Computed values

At the PBEsol level, a neutral Rb vacancy (14-fold site) in Rb5NaO2Te [P4/mmm] (36-atom cell, from the pure elements) shows a formation energy E_f of 1.9 eV.
According to HSE06, a neutral vacant bromine site (Va_Br) in CaInClBr2 [Cmcm, No. 63] (relative to the pure elements, supercell of 30 atoms) (remark: doubtful: it includes the strain energy of another functional's geometry) has a formation energy E_f of 3.8 eV.
At the PBEsol level, a neutral interstitial carbon atom (C_i) in Ca8AuBi5 [I-4, No. 82] (relative to the pure elements, supercell of 28 atoms) shows a formation energy E_f of 3.0 eV.
According to HSE06, a neutral vacant aluminum site (Va_Al) (site 7 of 8) in TiW2MoAl12 [Pmm2, No. 25] (relative to the pure elements, supercell of 32 atoms) (remark: doubtful: it includes the strain energy of another functional's geometry) has a formation energy E_f of 0.9 eV.
At the r2SCAN+D3(BJ) level, a neutral vacant selenium site (Va_Se) (site 6 of 8) in Hf4ZrS2Se8 [P3m1, No. 156] (relative to the pure elements, supercell of 45 atoms) shows a formation energy E_f of 4.1 eV.
At the PBEsol level, a neutral O interstitial in K4Ta3NbO12 [Im-3m] (40-atom cell, from the pure elements) shows a formation energy E_f of 1.7 eV.
At the r2SCAN level, a neutral vacant tellurium site (Va_Te) (next to 1 Bi, 3 In and 2 Sb) in In2BiSbTe4 [P2/m, No. 10] (relative to the pure elements, supercell of 32 atoms) (remark: doubtful) shows a formation energy E_f of 0.8 eV.
According to HSE06, a neutral Pt vacancy (5-fold site) in La2RuPt3As4 [P-4m2] (30-atom cell, from the pure elements) (remark: doubtful: it includes the strain energy of another functional's geometry) has a formation energy E_f of 1.9 eV.
At the HSE06 level, a neutral vacant bromine site (Va_Br) (20-fold site) in AgBi3O4Br2 [Amm2, No. 38] (relative to the pure elements, supercell of 30 atoms) (remark: doubtful: it includes the strain energy of another functional's geometry) shows a formation energy E_f of 3.1 eV.
According to MACE-MPA-0 (machine-learned potential), a neutral vacant tellurium site (Va_Te) (site 6 of 9) in Zn10STe9 [P1, No. 1] (relative to the pure elements, supercell of 40 atoms) has a formation energy E_f of 2.8 eV.
According to PET-OMat-S+D3(BJ) (machine-learned potential), a neutral vacant selenium site (Va_Se) (next to 2 Ge and 1 Sn) in a sheet of Ge6SnSe8 (relative to the pure elements, supercell of 30 atoms) has a formation energy E_f of 1.3 eV.
According to mBEEF, a neutral vacant zinc site (Va_Zn) in ZrZn3 [P6_3/mmc, No. 194] (24-atom supercell, Zn-rich conditions) (remark: doubtful: it includes the strain energy of another functional's geometry) has a formation energy E_f of 1.5 eV.
At the HSE06 level, neutral antisite silicon on the hafnium sublattice (Si_Hf) in HfTa2Si2 [P4/mbm, No. 127] (relative to the pure elements, supercell of 40 atoms) (remark: doubtful: it includes the strain energy of another functional's geometry) shows a formation energy E_f of 3.4 eV.
At the optPBE-vdW level, a neutral vacant aluminum site (Va_Al) (5-fold site) in Sr2ZnGa4Al3 [P-4m2, No. 115] (relative to the pure elements, supercell of 30 atoms) (remark: doubtful: it includes the strain energy of another functional's geometry) shows a formation energy E_f of 0.7 eV.
According to HSE06, a neutral Se vacancy (3-fold site) in Ba2Ag2Se3 [P-1] (28-atom cell, from the pure elements) (remark: doubtful: it includes the strain energy of another functional's geometry) has a formation energy E_f of 3.2 eV.
At the LDA level, neutral antisite zinc on the tin sublattice (Zn_Sn) in MgSnZn2O4 [Cm, No. 8] (relative to the pure elements, supercell of 32 atoms) (remark: doubtful: it includes the strain energy of another functional's geometry) shows a formation energy E_f of -1.3 eV.
According to SCAN, a neutral H interstitial in In3Ga2Al3N8 [Cmm2] (32-atom cell, from the pure elements) (remark: doubtful: it includes the strain energy of another functional's geometry) has a formation energy E_f of 1.8 eV.
At the SevenNet-l3i5 (machine-learned potential) level, a neutral vacant lanthanum site (Va_La) in La2Pd3IrSn4 [P-4m2, No. 115] (relative to the pure elements, supercell of 30 atoms) shows a formation energy E_f of 3.2 eV.
At the HSE06 level, neutral antisite zirconium on the yttrium sublattice (Zr_Y) in Y4ZrN5 [I4/m, No. 87] (relative to the pure elements, supercell of 30 atoms) (remark: doubtful: it includes the strain energy of another functional's geometry) shows a formation energy E_f of 0.2 eV.
At the r2SCAN level, a neutral F interstitial in InGa5AlAs7 [R3m] (42-atom cell, from the pure elements) shows a formation energy E_f of -2.8 eV.
At the r2SCAN level, a neutral vacant carbon site (Va_C) (next to 1 Mo and 5 Zr) in Zr3MoC2N2 [P1, No. 1] (relative to the pure elements, supercell of 32 atoms) shows a formation energy E_f of 1.7 eV.
According to r2SCAN, a neutral interstitial neon atom (Ne_i) in PtSe [P4_2/m, No. 84] (32-atom supercell, Se-rich conditions) has a formation energy E_f of 2.9 eV.
At the r2SCAN+D3(BJ)+SOC level, a neutral interstitial hydrogen atom (H_i) in Mo2S3Te [P2/m, No. 10] (relative to the pure elements, supercell of 24 atoms) shows a formation energy E_f of 1.3 eV.
According to r2SCAN+SOC, neutral interstitial iridium (Ir_i) in Y4Ir4Ga [C2/m, No. 12] (relative to the pure elements, supercell of 27 atoms) (remark: doubtful: it includes the strain energy of another functional's geometry) has a formation energy E_f of 1.4 eV.
According to r2SCAN, a neutral Sc vacancy in ScHf2Pt2 [P4/mbm] (30-atom cell, from the pure elements) has a formation energy E_f of 2.3 eV.
At the PBEsol level, a neutral Ti-on-Mo antisite in Ti5MoCu2 [I4/mmm] (32-atom cell, from the pure elements) shows a formation energy E_f of 0.6 eV.
According to PET-OMat-S (machine-learned potential), a neutral vacant arsenic site (Va_As) in RbNa5As2 [Immm, No. 71] (relative to the pure elements, supercell of 32 atoms) has a formation energy E_f of 1.9 eV.
According to PBEsol, a neutral vacant oxygen site (Va_O) (4-fold site) in KTcO3 [P2_1/m, No. 11] (relative to the pure elements, supercell of 30 atoms) has a formation energy E_f of 3.1 eV.
At the HSE06 level, neutral antisite yttrium on the tin sublattice (Y_Sn) (12-fold site) in Y2Sn3Sb [I4_1/amd, No. 141] (relative to the pure elements, supercell of 24 atoms) (remark: doubtful: it includes the strain energy of another functional's geometry) shows a formation energy E_f of 1.1 eV.
At the r2SCAN level, a neutral vacant platinum site (Va_Pt) (next to 10 Fe and 2 Ni) in Fe8Pt3Ni [Pmmm, No. 47] (relative to the pure elements, supercell of 48 atoms) shows a formation energy E_f of 3.0 eV.
At the PET-OMat-S (machine-learned potential) level, a neutral vacant antimony site (Va_Sb) (site 1 of 7) in InAl6Sb7 [R3m, No. 160] (relative to the pure elements, supercell of 42 atoms) shows a formation energy E_f of 3.3 eV.
According to PET-OMat-S+D3(BJ) (machine-learned potential), a neutral vacant aluminum site (Va_Al) in AlTiTaO6 [P4_2nm, No. 102] (relative to the pure elements, supercell of 36 atoms) has a formation energy E_f of 12.1 eV.